[r²SCAN] wurtzite AlN (space group P63mc), Mn on Al's site: full width at half maximum of the defect emission at 300 K = 0.63 eV, defect electron-phonon coupling strength (Huang-Rhys S) = 9.0